First-principles data

Crystal, System, Method, Remark, "Onset of the O K-edge absorption (where the cross-section reaches 0.25 Mb, with 1 eV broadening, calibrated to ZnO's measured peak, mean over 32 sites) [eV]", "Onset of the O K-edge absorption (where the cross-section reaches 0.25 Mb, with 1 eV broadening, calibrated to ZnO's measured peak, lowest of 32 sites) [eV]", "Onset of the O K-edge absorption (where the cross-section reaches 0.25 Mb, with 1 eV broadening, calibrated to ZnO's measured peak, highest of 32 sites) [eV]", Scatter (1σ) of the onset of the O K-edge absorption (over 32 sites) [eV], "Onset of the O K-edge absorption (where the cross-section reaches 0.25 Mb, with 1 eV broadening, calibrated to ZnO's measured peak, mean over the 3 sites where it's bonded to 2 Ga and 1 Zn) [eV]", "Onset of the O K-edge absorption (where the cross-section reaches 0.25 Mb, with 1 eV broadening, calibrated to ZnO's measured peak, mean over the 3 sites where it's bonded to 2 In and 2 Zn) [eV]"
a-InGaZnO4 at a low density of 5.24 g/cm³, "random O atom, free of defects", r²SCAN with a full core hole, such values missed their lab check; a learned potential made the glass, 532.12, 531.37, 533.25, 0.52, 532.72, 531.73